Simulation summary

fluorinated silicate glass (SiOF) containing 7 at.% F (Si36F8O68 cell), reaction Si-O + HBr → Si-Br + H-O of one molecule with one Si-O bond, at one 1.62 Å bond picked as typical, with the attacked Si bonded to 4 O, and the leaving O to 2 Si at an angle of 142° to the bond; r2SCAN+rVV10 (remark: this method missed its lab check on reaction energies; the glass is a bond-switching model); product-state energy with the free molecule plus empty glass as the zero of energy (negative = more stable): 1.20 eV
amorphous ternary oxide containing gallium and zinc in a mole ratio of 1 to 5, Zn atom (bonded to 4 O; to 5 O without the defect; 3.92 Å from the defect) at an O vacancy (charge 0; the missing O was bonded to 2 Ga and 1 Zn; nearest metals Ga at 1.5 Å, Ga at 1.5 Å, Zn at 2.1 Å, Zn at 3.0 Å and Zn at 3.4 Å); DFT-r2SCAN (remark: not checked against measurements; a learned potential made the glass; with the core hole its sign may differ); initial-state Zn 1s core-level shift (CLS) from the mean Zn binding energy in the defect-free film: 0.19 eV; initial-state Zn 1s core-level binding energy shift relative to the same atom in the defect-free structure: -0.09 eV
gas-phase ligand exchange TiCpCl3 + Zn(C2H5)2 → Ti(C2H5)CpCl2 + Zn(C2H5)Cl; PW6B95-D3(BJ)//ωB97X-D3(BJ) (remark: not checked against measurements); enthalpy of reaction at 298 K: -11.8 kJ/mol
gallium arsenide, (Ga_As–N_As) defect complex, charge +1, spin 1/2, about C1 symmetry, nucleus: As with 4 Ga at 2.44 to 2.54 Å, 3.83 Å from the atom with the most spin; r2SCAN on HSE06 geometries; C_Q(⁷⁵As): 25.6 MHz; local spin population from Voronoi analysis: 0.054 electrons
titanium (P63/mmc, hexagonal), vacancy-mediated migration of Be, on Ti's site, paired with a vacancy of Ti; RPBE on r2SCAN geometries (remark: not checked against measurements); migration energy in the (001) plane: 0.94 eV; E_m (3D), upper bound: 1.11 eV; highest saddle-point energy for solute jumps, relative to the most stable solute–vacancy pair: 0.94 eV; E_b(solute–vacancy), with E_b > 0 for attraction: 0.01 eV
InGaZnO4 in the amorphous phase, O atom (bonded to 3 In and 1 Ga; to 2 In and 1 Ga without the defect; 3.14 Å from the defect) at an O vacancy holding two H (charge 0; as one H on metal and a hydroxyl; the missing O was bonded to 3 In; nearest metals In at 2.0 Å, In at 2.2 Å, In at 2.3 Å, Zn at 3.0 Å and In at 3.2 Å); HSE06 on r2SCAN geometries (remark: such values missed their lab check; a learned potential made the glass; includes a lasting rearrangement of the glass; the sign means little, as η is near 1); ¹⁷O quadrupolar coupling constant C_Q: 2.08 MHz
monoclinic ZrO2, space group P21/c, anion-doped with carbon (1.56% of anion sites) and containing 1.56% compensating oxygen vacancies, stress-free, Zr32CO62 cell; DFT-r2SCAN (remark: not checked against measurements); total energy difference with respect to the polar Pca2_1 polymorph: -60.0 meV per formula unit
bare Ni(111), ordered monolayer of the carboxylic acid C13H23F3O2 (R-COOH → RCOO* + ½ H2, R = 12,12,12-trifluorododecyl), 3.85 molecules per nm², 1 per cell; BEEF-vdW on rev-vdW-DF2 geometries (remark: not checked against measurements); per-molecule reaction energy ΔE_r (from the uncoated surface and gaseous reactant, ΔE_r < 0 favorable): -1.29 eV; bare-substrate work function: 5.28 eV
protolytic elimination of HF from WF6 + HBr to form WBrF5 in the gas phase; transition-state theory with Eckart tunneling on CCSD(T)//ωB97X-D3(BJ) (remark: the same calculation in ωB97M-V missed its lab check on rates; part of the path wasn't followed, so the barrier may be higher; its basis overbinds saddles with such heavy atoms, so the barrier is probably too low); log₁₀[k_∞(100 °C)/(cm³ molec⁻¹ s⁻¹)]: -28.5; log₁₀[k_∞(200 °C)/(cm³ molec⁻¹ s⁻¹)]: -25.2; log₁₀[k_∞(300 °C)/(cm³ molec⁻¹ s⁻¹)]: -23.0; log₁₀[k_∞(400 °C)/(cm³ molec⁻¹ s⁻¹)]: -21.4
low quartz (silica), (P_Si–P_Si) defect complex, net spin 1 μB at charge -1 and 0 μB at charge -2, in a metastable form at charge -1; DFT-r2SCAN (remark: one charge is never the lowest (negative U); such energies were too low in their lab check); vertical optical ionization energy, electron to the conduction band, initial charge state -2: 3.43 eV; vertical PL energy, valence band hole captured by the defect at q = -2: 3.18 eV; E_abs for hole photoemission to the valence band from q = -1 (vertical): 6.60 eV
Ca/Zr co-substituted AlN in the layered hexagonal phase, kept flat, with cation-site fractions of 16.7% and 16.7%, respectively, clamped to the wurtzite phase's (0001) plane at -1% biaxial strain, one quasi-random Al32Ca8Zr8N48 cell; r2SCAN+rVV10; effective coordination number (ECN) of N: 3.1; mean interatomic distance from N to its bonded neighbors: 1.888 Å
amorphous Ga-Zn oxide (Ga:Zn = 1:1), O atom (bonded to 3 Ga; 3.98 Å from the defect) at interstitial H (charge -1; as H on metal; nearest metals Zn at 1.6 Å, Zn at 1.7 Å, Ga at 3.2 Å, Ga at 3.2 Å and Ga at 3.5 Å); DFT-r2SCAN (remark: not checked against measurements; a learned potential made the glass; usually not the lowest form at this charge; includes a lasting rearrangement of the glass; without the cell's charged background, about 0.2 eV higher per unit of positive charge; with the core hole its sign may differ); initial-state O 1s core-level shift (CLS) from the mean O binding energy in the defect-free film: 0.46 eV; initial-state O 1s core-level binding energy shift relative to the same atom in the defect-free structure: 0.08 eV